Simulation summary

Calculations on a surface Cu atom (bonded to 9 Cu, and to Br of the adsorbate; 0.1 Å above the adsorbate-free surface's top heavy atom; one of 6 alike) beside reacted GaBr3 (split into BrGa (on Cu) and 2 × Br (on Cu)) on bare Cu(111) (coverage 1.14 per nm²) with PBEsol ΔSCF on r2SCAN+rVV10 geometries (remark: its lab check passed, but had no case like this; other products may be lower) yield a Cu 2p3/2 core-level binding energy relative to EF (calibrated against one experimental peak) of 932.60 eV and a Cu 2p3/2 CLS relative to the substrate component of -0.21 eV.